## diffusion of the Ni vacancy along the (110) twin boundary in MnP-type NiSi
GGA-PBEsol results
remark: not checked against measurements
point-defect segregation energy from bulk NiSi (negative if exothermic): -0.38 eV

## CaSi2 in R-3m, interstitial Ca
r²SCAN results
remark: this method missed its lab check on diffusion in compounds
Em in the basal plane: 0.92 eV
basal-plane diffusion activation energy Q, E_f + Em, stoichiometric composition at 300 °C: 4.88 eV